At the rev-vdW-DF2//r2SCAN+rVV10 level, the reaction Si2H6(g) → SiH3* + SiH3* (dissociative adsorption) at the two atoms of one dimer (bare As and bare As) on clean InAs(001)-β2(2×4) (at a top dimer, A_cell = 2.96 nm²) (remark: not checked against measurements) shows an E_ads of the unreacted molecule (negative = bound) of -0.34 eV and a reaction energy with the separated reactants as the zero of energy, to the product of 0.19 eV.

According to rev-vdW-DF2//r2SCAN+rVV10, the reaction In-O-H* + TiCl4 → In-O-TiCl3* + HCl (next cycle's ligand exchange; following O-H* + InMe3 → O-InMe2* + CH4 and then O-InMe2* + H2O → O-InMe(OH)* + CH4 and then O-InMe(OH)* + H2O → O-In(OH)2* + CH4; the grafted In is bonded to one O and one OH of the surface) on α-cristobalite SiO2(101) at a hydroxyl coverage of 4.9 nm⁻² (one OH per silanol Si) (periodic cell with a 1.63 nm² cross section) (remark: not checked against measurements; the starting surface has a lower form) has a binding energy of the reactant to the surface (negative if bound) of -1.32 eV and an energy of reaction ΔE_r at the most favourable site studied (reactants and products both separated) of -0.43 eV.

At the RPBE//r2SCAN+rVV10 level, the reaction GeCl4(g) + H* → GeCl3* + HCl(g) (exchange with a surface group; the two bonds swap partners) at a surface Ge atom next to Si on H:Si(001)-2×1 (periodic cell with a 2.36 nm² cross section) (remark: not checked against measurements) shows a binding energy of the reactant to the surface (negative if bound) of 0.29 eV and a ΔE_rxn (separated reactants → separated products) of 0.07 eV.

According to r2SCAN+rVV10, the etch step *NH + HF(g) → F (on 1 Ga) + *NH-H (HF splitting its H-F bond) on (10-10)-oriented GaN with one Ga–OH bond per surface Ga and one N–H bond per surface N (periodic slab with a lateral area of 0.99 nm²) (remark: not checked against measurements) has an adsorption energy ΔE_ads of the unreacted species (more negative = more strongly bound) of -0.87 eV and a product energy minus the sum of the isolated reactant energies of 0.64 eV.

According to rev-vdW-DF2//r2SCAN+rVV10, the reaction H2 → H* + H* (dissociative adsorption) on clean β-Ga2O3(010) (1.37 nm² slab cell) (remark: not checked against measurements) has an E_ads of the unreacted molecule (negative = bound) of -0.18 eV and a reaction energy at the most stable site found, from separated reactants to product of -1.41 eV.

At the r2SCAN+rVV10 level, the etch step (*Ge)2GeI2 + I(g) → (*Ge)GeI3 + *Ge• (I• breaking the Ge-Ge back bond; once the site has reacted with 1 HI) on Ge(100) 2×1 with both atoms of every dimer bearing one H (lateral cell area of 1.28 nm²) (remark: not checked against measurements; without the halogen atom's spin-orbit coupling) shows an adsorption energy E_ads prior to reaction, with negative values for exothermic adsorption of -0.69 eV and a reaction energy with the separated reactants as the zero of energy of -0.92 eV.

At the ωB97M-V//r2SCAN+rVV10 level, the ligand transfer F* + Al(NMe2)3 → NMe2* + AlF(NMe2)2, which hands NMe2 to a top Li atom (originally bonded to 5 F) on LiF surface with (100) orientation (lateral cell area of 1.18 nm²) (remark: not checked against measurements) shows an adsorption energy E_ads prior to reaction, with negative values for exothermic adsorption of -1.42 eV and an overall reaction energy for the lowest-energy surface structure found, separated reactants to separated products of 1.81 eV.

According to RPBE//r2SCAN+rVV10, the ligand transfer F* + Si(CH3)4 → CH3* + SiF(CH3)3, which hands CH3 to a top Sc atom (originally bonded to 6 F) on ScF3(100) (6-fold coordinated site) (lateral cell area of 1.62 nm²) (remark: not checked against measurements) has an adsorption energy E_ads prior to reaction, with negative values for exothermic adsorption of -0.09 eV, a ΔE_rxn (separated reactants → separated products) of 1.43 eV, a reaction energy before product desorption, relative to the separated reactants of 1.63 eV, a product desorption energy of -0.21 eV and an overall reaction energy for the lowest-energy surface structure found, separated reactants to separated products of 1.04 eV.

At the RPBE//r2SCAN+rVV10 level, the etch step CH3F(g) → CH3 (on 3 Ni) + F (on 3 Ni) (CH3F breaking its C-F bond) on bare Ni(111) (0.83 nm² cell) (remark: not checked against measurements) shows an adsorption energy E_ads prior to reaction, with negative values for exothermic adsorption of 0.25 eV and a reaction energy with the separated reactants as the zero of energy of -0.16 eV.

At the rev-vdW-DF2//r2SCAN+rVV10 level, the reaction PH2C(CH3)3(g) → PHC(CH3)3* + H* (dissociative adsorption; PHC(CH3)3 goes to the Al atom and H to the As atom) at two bonded surface atoms (bare Al and bare As) on clean AlAs(110) (1.36 nm² cell) (remark: not checked against measurements) shows a binding energy of the reactant to the surface (negative if bound) of -1.26 eV and an E_rxn of the product vs. separated reactants of -0.46 eV.

According to HSE06-D3(BJ)//r2SCAN+rVV10, the etch step (*Si)3SiBr + HCl(g) → (*Si)2SiBrCl + *SiH (HCl breaking the Si-Si back bond) on Si(111), with one H on each top Si atom (1.15 nm² cell) (remark: not checked against measurements) has an adsorption energy ΔE_ads of the unreacted species (more negative = more strongly bound) of -0.22 eV and a reaction energy from separated reactants to product at the most favorable site found of 0.39 eV.

According to HSE06-D3(BJ)//r2SCAN+rVV10, the etch step (*N)2(*NH)SiF + HCl(g) → (*N)(*NH)SiClF + *NH (HCl breaking the Si-N back bond (to *N)) on amorphous Si3N4 surface terminated with 4.3 NH2 and 4.3 NH per nm² (fourfold-coordinated Si, initially 1.61 Å from F and 1.70/1.78/1.82 Å from its N neighbors, 1.78 Å bond dissociates, 1.16 nm² simulation cell) (remark: not checked against measurements; a proton is already shared or passed in the adsorbed state; one patch of a glass that a learned potential made; one site of one small amorphous model; the surface is metastable, as it has a lower form) has an adsorption energy ΔE_ads of the unreacted species (more negative = more strongly bound) of -1.17 eV.

At the HSE06-D3(BJ)//r2SCAN+rVV10 level, the ligand transfer F* + Al(CH3)3 → CH3* + AlF(CH3)2, which hands CH3 to a top Zr atom (originally bonded to 6 F; already with 1 CH3 in place of as many F) on β-ZrF4(100) (1.54 nm² cell) (remark: not checked against measurements) shows an adsorption energy E_ads prior to reaction, with negative values for exothermic adsorption of -1.08 eV, a reaction energy before product desorption, relative to the separated reactants of -0.61 eV and an overall reaction energy for the lowest-energy surface structure found, separated reactants to separated products of 0.44 eV.

At the r2SCAN+rVV10 level, the reaction H(g) + NH2* → NH* + H2(g) (abstraction by a radical) at a surface C atom at a step's edge on otherwise H-terminated 4H-SiC(0001) with bilayer steps (H* on an C next to the site, 2.62 nm² cell) (remark: not checked against measurements) shows an E_ads of the unreacted molecule (negative = bound) of -0.15 eV, a reaction energy ΔE, separated reactants → adsorbed products (before desorption) of -0.74 eV and a desorption energy of the gaseous product of 0.06 eV.

At the rev-vdW-DF2//r2SCAN+rVV10 level, the ligand transfer O* + CCl4 → O-CCl3* + Cl*, which hands Cl to a top Sc atom (originally bonded to 5 O) on bare bixbyite Sc2O3(111) (1.67 nm² cell) (remark: not checked against measurements) shows an adsorption energy E_ads prior to reaction, with negative values for exothermic adsorption of -0.76 eV.

According to HSE06-D3(BJ)//r2SCAN+rVV10, the reaction O-InMe2* + O3 → O-InMe(OOOMe)* (oxidant's insertion; following O-H* + InMe3 → O-InMe2* + CH4; the grafted In is bonded to one O and one OH of the surface) on hydroxylated bixbyite In2O3(111), with 3.4 bridging OH per nm² (1.78 nm² cell) (remark: not checked against measurements; the surface has already gained unpaired spins) has an E_ads of the unreacted molecule (negative = bound) of -0.68 eV.